DFT results

Q: What does r2SCAN meta-GGA give for Mo3Si4 (I4/mmm)?
A: The electrical resistivity due to phonon scattering at 300 K in the direction of highest conductivity (r²SCAN plus any spin-orbit coupling correction) is 36.44 uOhm cm.

Q: What does r2SCAN meta-GGA give for Ti3AlC2 (P63/mmc)?
A: The electrical resistivity due to phonon scattering at 300 K in the direction of highest conductivity (r²SCAN plus any spin-orbit coupling correction) is 12.36 uOhm cm.